Calculated properties

Q: What does r2SCAN give for Fe2Zn [I41/amd, tetragonal]?
A: The main component V_zz of the EFG tensor at Zn is -2.01 ×10²¹ V/m², the EFG asymmetry (Zn) is 0.14, the absolute value of eQV_zz/h at the zinc nucleus is 5.93 MHz and the max. NQR freq. (Zn) is 1.77 MHz.

Task: estimate the r2SCAN+U result for PbCuNiF6 [C2/c, monoclinic].
Answer: main component V_zz of the EFG tensor at Ni -1.42 ×10²¹ V/m², EFG asymmetry (Ni) 0.21, absolute value of eQV_zz/h at the nickel nucleus 5.58 MHz and max. NQR freq. (Ni) 2.81 MHz

Task: estimate the r2SCAN result for YCu3Te3 [R-3].
Answer: main component V_zz of the EFG tensor at Te 5.34 ×10²¹ V/m² and EFG asymmetry (Te) 0.59

Task: estimate the r2SCAN result for LaGdCu2O4 [P-3m1, trigonal].
Answer: main component V_zz of the EFG tensor at La 20.2 ×10²¹ V/m², EFG asymmetry (La) 0.00, absolute value of eQV_zz/h at the lanthanum nucleus 101 MHz, max. NQR freq. (La) 21.6 MHz, main component V_zz of the EFG tensor at Gd 29.0 ×10²¹ V/m² and EFG asymmetry (Gd) 0.00

Task: estimate the r2SCAN result for Zr4PdPt [Cmmm, orthorhombic].
Answer: main component V_zz of the EFG tensor at Pd -8.52 ×10²¹ V/m², EFG asymmetry (Pd) 0.02, absolute value of eQV_zz/h at the palladium nucleus 136 MHz and max. NQR freq. (Pd) 40.8 MHz

Task: estimate the r2SCAN result for Ca2LaVN4 [Pmn21, orthorhombic].
Answer: main component V_zz of the EFG tensor at Ca -2.43 ×10²¹ V/m², EFG asymmetry (Ca) 0.76, absolute value of eQV_zz/h at the calcium nucleus 2.39 MHz, max. NQR freq. (Ca) 0.481 MHz, main component V_zz of the EFG tensor at La 2.85 ×10²¹ V/m² and EFG asymmetry (La) 0.76

Task: estimate the r2SCAN result for YCmO4 [R-3m, rhombohedral].
Answer: main component V_zz of the EFG tensor at Y -1.09 ×10²¹ V/m² and EFG asymmetry (Y) 0.00

Task: estimate the r2SCAN result for Ca5Bi6O8Br12 [Immm].
Answer: main component V_zz of the EFG tensor at O -4.93 ×10²¹ V/m², EFG asymmetry (O) 0.55, absolute value of eQV_zz/h at the oxygen nucleus 3.05 MHz and max. NQR freq. (O) 0.869 MHz

Q: What does r2SCAN give for Ca2Au3Zn6 [P-62m, hexagonal]?
A: The main component V_zz of the EFG tensor at Ca is -0.54 ×10²¹ V/m², the EFG asymmetry (Ca) is 0.00, the absolute value of eQV_zz/h at the calcium nucleus is 0.531 MHz and the max. NQR freq. (Ca) is 0.114 MHz.

Task: estimate the r2SCAN+rVV10 result for Rb2Na3TlI6 [C2/m].
Answer: main component V_zz of the EFG tensor at Rb -1.92 ×10²¹ V/m², EFG asymmetry (Rb) 0.15, absolute value of eQV_zz/h at the rubidium nucleus 6.20 MHz, max. NQR freq. (Rb) 3.11 MHz, main component V_zz of the EFG tensor at Tl -3.26 ×10²¹ V/m² and EFG asymmetry (Tl) 0.19

Q: What does r2SCAN give for Hf4Rh3Cu [I4/mmm, tetragonal]?
A: The main component V_zz of the EFG tensor at Hf is -2.21 ×10²¹ V/m², the EFG asymmetry (Hf) is 0.62, the absolute value of eQV_zz/h at the hafnium nucleus is 180 MHz, the max. NQR freq. (Hf) is 37.0 MHz, the main component V_zz of the EFG tensor at Cu is -0.72 ×10²¹ V/m² and the EFG asymmetry (Cu) is 0.00.

Q: What does r2SCAN give for MnCo5 [C2/m, monoclinic]?
A: The main component V_zz of the EFG tensor at Mn is -0.74 ×10²¹ V/m², the EFG asymmetry (Mn) is 0.64, the absolute value of eQV_zz/h at the manganese nucleus is 5.89 MHz and the max. NQR freq. (Mn) is 1.65 MHz.

Task: estimate the r2SCAN result for Mn5Pt6Cu [Immm, orthorhombic].
Answer: main component V_zz of the EFG tensor at Cu -1.23 ×10²¹ V/m², EFG asymmetry (Cu) 0.17, absolute value of eQV_zz/h at the copper nucleus 6.54 MHz and max. NQR freq. (Cu) 3.29 MHz

Task: estimate the r2SCAN result for ScRh2Ga3 [Cmcm].
Answer: main component V_zz of the EFG tensor at Sc -3.43 ×10²¹ V/m², EFG asymmetry (Sc) 0.60, absolute value of eQV_zz/h at the scandium nucleus 18.2 MHz, max. NQR freq. (Sc) 3.76 MHz, main component V_zz of the EFG tensor at Rh -5.17 ×10²¹ V/m² and EFG asymmetry (Rh) 0.55

Q: What does r2SCAN give for CuAg3In [P-1]?
A: The main component V_zz of the EFG tensor at In is 5.00 ×10²¹ V/m², the EFG asymmetry (In) is 0.31, the absolute value of eQV_zz/h at the indium nucleus is 93.3 MHz and the max. NQR freq. (In) is 15.4 MHz.

Q: What does r2SCAN+U give for CaCoP2O7 [P21/c, monoclinic]?
A: The main component V_zz of the EFG tensor at Ca is 1.23 ×10²¹ V/m², the EFG asymmetry (Ca) is 0.55, the absolute value of eQV_zz/h at the calcium nucleus is 1.21 MHz, the max. NQR freq. (Ca) is 0.252 MHz, the main component V_zz of the EFG tensor at Co is -7.88 ×10²¹ V/m² and the EFG asymmetry (Co) is 0.88.

Q: What does r2SCAN give for Ti2Co2Ir2ZnIn [P-4m2, tetragonal]?
A: The main component V_zz of the EFG tensor at Co is 0.24 ×10²¹ V/m², the EFG asymmetry (Co) is 0.92, the absolute value of eQV_zz/h at the cobalt nucleus is 2.48 MHz, the max. NQR freq. (Co) is 0.482 MHz, the main component V_zz of the EFG tensor at Zn is 0.24 ×10²¹ V/m² and the EFG asymmetry (Zn) is 0.00.

Q: What does r2SCAN give for MnGa2SeS3 [P1, triclinic]?
A: The main component V_zz of the EFG tensor at Mn is 2.05 ×10²¹ V/m², the EFG asymmetry (Mn) is 0.69, the absolute value of eQV_zz/h at the manganese nucleus is 16.4 MHz, the max. NQR freq. (Mn) is 4.56 MHz, the main component V_zz of the EFG tensor at Se is -20.7 ×10²¹ V/m² and the EFG asymmetry (Se) is 0.70.

Q: What does r2SCAN+rVV10 give for YSn2Bi [P4/mmm]?
A: The main component V_zz of the EFG tensor at Y is 1.92 ×10²¹ V/m², the EFG asymmetry (Y) is 0.00, the main component V_zz of the EFG tensor at Sn is 13.7 ×10²¹ V/m², the EFG asymmetry (Sn) is 0.00, the main component V_zz of the EFG tensor at Bi is 80.5 ×10²¹ V/m² and the EFG asymmetry (Bi) is 0.00.

Task: estimate the r2SCAN result for BaSrZn4 [Imm2].
Answer: main component V_zz of the EFG tensor at Ba 3.93 ×10²¹ V/m², EFG asymmetry (Ba) 0.92, absolute value of eQV_zz/h at the barium nucleus 22.4 MHz, max. NQR freq. (Ba) 12.7 MHz, main component V_zz of the EFG tensor at Sr 1.95 ×10²¹ V/m² and EFG asymmetry (Sr) 0.55

Task: estimate the r2SCAN result for BaSr2TiO5 [Immm].
Answer: main component V_zz of the EFG tensor at Ba 16.7 ×10²¹ V/m², EFG asymmetry (Ba) 0.08, absolute value of eQV_zz/h at the barium nucleus 95.5 MHz, max. NQR freq. (Ba) 47.8 MHz, main component V_zz of the EFG tensor at Sr -6.79 ×10²¹ V/m² and EFG asymmetry (Sr) 0.56

Task: estimate the r2SCAN result for Nb4FeNi [P4/mcc].
Answer: main component V_zz of the EFG tensor at Ni 2.10 ×10²¹ V/m², EFG asymmetry (Ni) 0.00, absolute value of eQV_zz/h at the nickel nucleus 8.23 MHz and max. NQR freq. (Ni) 4.12 MHz

Q: What does r2SCAN give for Ba5PdAu2N [Cmc21, orthorhombic]?
A: The main component V_zz of the EFG tensor at N is -1.29 ×10²¹ V/m², the EFG asymmetry (N) is 0.39, the absolute value of eQV_zz/h at the nitrogen nucleus is 0.636 MHz and the max. NQR freq. (N) is 0.539 MHz.

Task: estimate the r2SCAN result for BaTh2NpN5 [Immm, orthorhombic].
Answer: main component V_zz of the EFG tensor at Ba 6.71 ×10²¹ V/m², EFG asymmetry (Ba) 0.83, absolute value of eQV_zz/h at the barium nucleus 38.3 MHz, max. NQR freq. (Ba) 21.2 MHz, main component V_zz of the EFG tensor at Th 18.7 ×10²¹ V/m² and EFG asymmetry (Th) 0.97

Task: estimate the r2SCAN+rVV10 result for Lu2SnAt2 [R-3m, rhombohedral].
Answer: main component V_zz of the EFG tensor at Lu 1.64 ×10²¹ V/m², EFG asymmetry (Lu) 0.00, absolute value of eQV_zz/h at the lutetium nucleus 138 MHz, max. NQR freq. (Lu) 29.6 MHz, main component V_zz of the EFG tensor at Sn 0.37 ×10²¹ V/m² and EFG asymmetry (Sn) 0.00

Task: estimate the r2SCAN result for ordered Ba0.75Ca0.25Al2 [R3m, rhombohedral].
Answer: main component V_zz of the EFG tensor at Ca -0.03 ×10²¹ V/m²

Q: What does r2SCAN give for KYTi2O6 [C2/c, monoclinic]?
A: The main component V_zz of the EFG tensor at K is 1.73 ×10²¹ V/m², the EFG asymmetry (K) is 0.70, the absolute value of eQV_zz/h at the potassium nucleus is 2.52 MHz, the max. NQR freq. (K) is 1.36 MHz, the main component V_zz of the EFG tensor at Y is 0.84 ×10²¹ V/m² and the EFG asymmetry (Y) is 0.45.

Q: What does r2SCAN+rVV10 give for Bi5Se5S2 [C2/m, monoclinic]?
A: The main component V_zz of the EFG tensor at S is 4.24 ×10²¹ V/m², the EFG asymmetry (S) is 0.89, the absolute value of eQV_zz/h at the sulfur nucleus is 7.12 MHz and the max. NQR freq. (S) is 4.01 MHz.

Q: What does r2SCAN give for neodymium hydroxychloride [P21/m, monoclinic]?
A: The main component V_zz of the EFG tensor at Cl is 2.56 ×10²¹ V/m², the EFG asymmetry (Cl) is 0.76, the absolute value of eQV_zz/h at the chlorine nucleus is 5.06 MHz and the max. NQR freq. (Cl) is 2.76 MHz.

Q: What does r2SCAN+U give for KVHBP2O9 [P-1]?
A: The main component V_zz of the EFG tensor at K is 1.65 ×10²¹ V/m², the EFG asymmetry (K) is 0.44, the absolute value of eQV_zz/h at the potassium nucleus is 2.41 MHz, the max. NQR freq. (K) is 1.24 MHz, the main component V_zz of the EFG tensor at V is 7.51 ×10²¹ V/m² and the EFG asymmetry (V) is 0.61.

Task: estimate the r2SCAN+rVV10 result for TaPtTe2 [P21/c, monoclinic].
Answer: main component V_zz of the EFG tensor at Ta -19.8 ×10²¹ V/m², EFG asymmetry (Ta) 0.77, absolute value of eQV_zz/h at the tantalum nucleus 1521 MHz and max. NQR freq. (Ta) 305 MHz

Task: estimate the r2SCAN result for MgAg5In2 [I4/mmm, tetragonal].
Answer: main component V_zz of the EFG tensor at Mg -0.14 ×10²¹ V/m², EFG asymmetry (Mg) 0.00, absolute value of eQV_zz/h at the magnesium nucleus 0.678 MHz, max. NQR freq. (Mg) 0.203 MHz, main component V_zz of the EFG tensor at In -4.62 ×10²¹ V/m² and EFG asymmetry (In) 0.78